First-principles data

We ran rev-vdW-DF2 on neodymium sulfide (NdS3) (space group Cmcm) (pressurized to 2 GPa) and found that its net spin moment is 0.7 Bohr magnetons per atom.
We ran PBEsol on CrAu2 intermetallic (space group Pnma) (pressurized to 3 GPa) and found that its net spin moment is 0.0 Bohr magnetons per atom.
We ran HSE06 on cerium arsenide (CeAs5) (space group P2_1/m) (pressurized to 4.5 GPa) and found that its net spin moment is 0.2 Bohr magnetons per atom.
We ran r²SCAN on CoAu3Ni3 (space group Imm2) and found that its net spin moment is 0.5 Bohr magnetons per atom.
We ran r²SCAN+SOC on B3C2Gd2 (space group Cmmm) (+0.75% [001] uniaxial strain) and found that its net spin moment is 2.0 Bohr magnetons per atom.
When manganese platinum sulfide (MnPtS2) (space group R-3m) is calculated with r²SCAN (remark: doubtful: it relaxed to a cell whose proportions differ from the given one's by over 8%), the net spin moment is 0.8 Bohr magnetons per atom.
When lead titanium niobium oxide (PbTi2NbO6) (space group Fm-3m) (pressurized to 8 GPa) is calculated with WC (remark: doubtful: a missing or small moment may come from starting with too little spin, or none), the net spin moment is 0.0 Bohr magnetons per atom.
We ran WC on V2TaNbO8 (space group Pnc2) (at 12 GPa) and found that its net spin moment is 0.3 Bohr magnetons per atom.